Calculated properties

PET-OMat-S (machine-learned potential) predicts that InGa$_{2}$BSb$_{3}$P [Cm, No. 8] ((010)-plane biaxial strain: +2%, cell clamped out of plane) has a minimum optical phonon frequency ω$_{min}$ at the Γ point (imaginary modes negative) of 33.35 cm⁻¹.

r2SCAN meta-GGA gives W$_{2}$AuPd$_{3}$ [Pmm2, No. 25] (under uniaxial strain of +1.6% in the [001] direction) a minimum optical phonon frequency ω$_{min}$ at the Γ point (imaginary modes negative) of 71.24 cm⁻¹.

rVV10 gives Al2S2IBr [Cm] (+3.6% shear strain between [010] and [100]) a minimum optical phonon frequency ω$_{min}$ at the Γ point (imaginary modes negative) of 38.26 cm⁻¹.

vdW-DF2 gives LaCuO$_{2}$ [Pmma, No. 51] a minimum optical phonon frequency ω$_{min}$ at the Γ point (imaginary modes negative) of -118.5 cm⁻¹.